DFT results

Sr2IrNi3Sn4 in #115, Pd_Ni defect (4-fold site), 1 in every 12 substituted; DFT-r2SCAN; substitutional energy -1.01 eV
PtNi2Cu4 in #160, Fe_Ni defect (site 1 of 2), 12.5% Fe substitution; DFT-PBEsol (remark: doubtful); spin polarisation of the electronic states near the Fermi level -13.69 %; net spin magnetic moment per cell 3.691 Bohr magnetons
anti-CdCl2-type Y2C; MS-B86bl; density of states within about 0.2 eV of the Fermi energy 0.807 states/eV per atom; mean Fermi speed 2.116 10⁵ m/s
Zr3GaC in #63; TM (remark: doubtful: it includes the strain energy of another functional's geometry); enthalpy of formation -0.79 eV per atom
RbO8 in P-1, Ba substituting for Rb, 16.7% Ba; r2SCAN+D3(BJ); density of states within about 0.4 eV of the Fermi energy 0.292 states/eV per atom
Cs6P2Se5S in #8; DFT-PBEsol; V/N 35.5 Å^3/atom
As4TeS5 in #8; DFT (LDA) (remark: doubtful: it includes the strain energy of another functional's geometry); enthalpy of formation -0.17 eV per atom
Ba6Au3SbAs2 in Immm; DFT-HSE06; enthalpy of formation -1.04 eV per atom
MnNiF6 (11-20) in #148, t_film = 9.9 Å; LDA+U; net magnetization 0.62 Bohr magnetons per atom
InGa4PAs4 (11-20) in #160, t_film = 4.0 Å; r2SCAN+D3(BJ)-ATM; VBM depth below vacuum 5.53 eV
MgSc3Pd2, (110) film, ≈12-Å-thick layer; GAM; density of states within about 0.2 eV of the Fermi energy 1.049 states/eV per atom
Cs2AgVS4 (0 1 0) in #70, t_film = 17.4 Å; DFT-PBEsol; VBM depth below vacuum 4.50 eV
CaAgZn4 in #216, neutral V_Zn defect, 24 atoms per supercell; DFT-r2SCAN (remark: doubtful); density of states within about 0.4 eV of the Fermi energy 0.333 states/eV per atom
TaW2MoGe8 in Pm, neutral Ge vacancy (site 5 of 8), 24-atom cell, from the pure elements; DFT-PBEsol; E_form 1.92 eV
Ga3Al2P5 in #5; mTASK; theoretical largest E_g near the Fermi energy 2.741 eV; theoretical gap between the highest occupied and lowest unoccupied levels 2.741 eV
VHf4TaC6 in #1, neutral v_Hf defect (site 4 of 4), vs. pure elements, 36 atoms/cell; DFT-HSE06 (remark: doubtful: it includes the strain energy of another functional's geometry); E_form 8.11 eV